At the r2SCAN+rVV10 level, Nb3SeBr6Cl (P3m1) shows a m_e* (DOS) of 6.8 m₀, an effective density of states in the conduction band at 300 K of 4.5e+20 cm^-3, a splitting between the lowest and second-lowest conduction bands of 0.64 eV, a hole effective mass m_p* of 7.7 m₀, a hole density-of-states effective mass of 10 m₀ and an effective density of states for holes at T = 300 K of 8.5e+20 cm^-3.
According to r²SCAN, BaAuO2 (P6_3/mmc) has a Drude plasma energy ħΩ_p of 1.95 eV, a square root of the mean-square Fermi velocity of 1.88 ×10⁵ m/s, an electrical resistivity times electron MFP of 26.9 ×10⁻¹⁶ Ω m², a smallest principal plasma frequency of 1.10 eV, a largest intraband plasma frequency of 2.99 eV and a resistivity–mean free path product along the best axis of 12.5 ×10⁻¹⁶ Ω m².
According to r²SCAN, CaWN3 (C2/m) has a valence-band separation E_v1 − E_v2 of 0.45 eV.
According to r²SCAN, BaSn(PO4)2 (P-3) has a P 3p orbital occupancy per atom of 1.1, a DOS-weighted average of E − E_VBM over occupied P 3p states of -4.90 eV, an O 2p orbital occupancy per atom of 5.1 and a DOS-weighted average of E − E_VBM over occupied O 2p states of -2.62 eV.
At the r²SCAN level, SrRh6Sn3Si (P-6m2) shows a real part of the relative permittivity at 633 nm of -1.1 and an absorptive part ε_2 of the complex permittivity for 633 nm light of 21.
According to r²SCAN, Ti5Ir4In (P4/mmm) has a spontaneous magnetization of 0.012 T and an electron spin polarisation at ε_F of 6 %.
At the r²SCAN level, the 99Ru Mössbauer resonance in Sr2Ru2Rh3B4 (Fmmm) shows a Ru isomer shift relative to Ru metal of -0.06 mm/s, a Mössbauer quadrupole coupling of ruthenium of 1.06 mm/s, a V_zz(Ru) of 13.6 ×10²¹ V/m² and a η_Q(Ru) of 0.35.
According to r²SCAN, Mg2Cu3Ge (R-3m) has a lightness (L*) of 87, a CIELAB red-green coordinate a* of 2, a yellowness (b*) of 5 and a metric chroma C*_ab of 6.
At the r²SCAN level, FeCo7 (Immm) shows a mean atomic volume of 11.1 Å³/atom.
According to r2SCAN+rVV10, CoTeSe2 (P2_1/m) has an average Bader charge of Co of 0.54 e, an average Bader charge of Te of 0.13 e and an average Bader charge of Se of -0.34 e.
At the r²SCAN level, TiNbAs (Pmmn) shows a bulk resistivity times mean free path along the axis where the product is largest of 22.5 ×10⁻¹⁶ Ω m².
According to r²SCAN, CmP5 (P21/m) has a shortest P–P distance of 2.16 Å and a closest curium–phosphorus separation of 2.99 Å.